Computed values

Q: What does r2SCAN+rVV10 on r2SCAN geometries give for Ga interstitial in a-Al₃O₃N (energetically preferred site of each cell, arithmetic mean over cells) (remark: not checked against measurements; a learned potential made the glass)?
A: The (3+/+) CTL above the VBM is 1.45 eV.